Computed values

crystal & system & method & remark & s-projected atomic spin population (PAW sphere) [electrons] & on-site p spin magnetisation within the PAW radius [electrons] & d component of the site-projected spin magnetisation (PAW sphere) [electrons] \\
\hline
InGaZnO4 (amorphous, low density, 5.53 g/cm³) & Ga atom (neighbours O at 1.85, 1.86, 1.89 and 2.10 Å; nearest metal Ga at 2.86 Å; 1.85 Å from the defect) with the most spin in its sphere at an O vacancy (charge +1; the missing O was bonded to 1 In, 1 Ga and 2 Zn; nearest metals Ga at 1.8 Å, Zn at 2.0 Å, In at 2.3 Å, Zn at 2.6 Å and Ga at 3.5 Å) & r2SCAN & a learned potential made the glass; this form is never the stable one in HSE06 & 0.042 & 0.041 & 0.009 \\